Crystal & Symmetry & Method & ρ_calc [g/cc] & Energy relative to competing phases [meV per atom] & Cohesive energy of the solid [eV/atom] & Density of states at the Fermi level [per eV per atom] \\
\hline
Bi3Ir4Sb2S3 & R3, no. 146 & r2SCAN+rVV10 & 11.90 & 98 & 4.71 & 0.43 \\